First-principles data

Task: estimate the DFT-PBEsol result for ZnWO4 (space group P2/c).
Answer: total magnetic moment per atom 0.00 μ_B/atom

Q: What does rev-vdW-DF2 give for Ca2SeI2 (space group R-3m, No. 166)?
A: The total magnetic moment per atom is 0.00 μ_B/atom.

Task: estimate the DFT (r2SCAN) result for AgZnGaTe3 (silver zinc gallium telluride) (space group I-42d, No. 122).
Answer: total magnetic moment per atom 0.00 μ_B/atom

Q: What does hybrid DFT (HSE06) give for fergusonite DyNbO4 (remark: 4f moments left out)?
A: The total magnetic moment per atom is 0.00 μ_B/atom.

Q: What does DFT (r2SCAN) give for BaMg2(PO4)2 (space group P-3)?
A: The total magnetic moment per atom is 0.00 μ_B/atom.

Q: What does DFT (r2SCAN) give for Cu2ZrSe3 (copper zirconium selenide) (space group C2/m, No. 12)?
A: The total magnetic moment per atom is 0.00 μ_B/atom.

Q: What does DFT (r2SCAN) give for Li2TeS3 (space group P21/c)?
A: The total magnetic moment per atom is 0.00 μ_B/atom.

Task: estimate the DFT (r2SCAN) result for SrRhSi (strontium rhodium silicide) (space group P4/nmm, No. 129).
Answer: total magnetic moment per atom 0.00 μ_B/atom

Q: What does r2SCANh give for Ag4BiIn3(SeO4)8 (space group C2/m, No. 12)?
A: The total magnetic moment per atom is 0.00 μ_B/atom.

Task: estimate the DFT (r2SCAN) result for Ta4NiB (tantalum nickel boride) (space group P4/nbm, No. 125).
Answer: total magnetic moment per atom 0.00 μ_B/atom

Q: What does DFT (r2SCAN) give for SrCaMgTeO6 (space group Pc)?
A: The total magnetic moment per atom is 0.00 μ_B/atom.

Task: estimate the DFT (r2SCAN) result for YMg32Rh31Si32 (space group Cm).
Answer: total magnetic moment per atom 0.00 μ_B/atom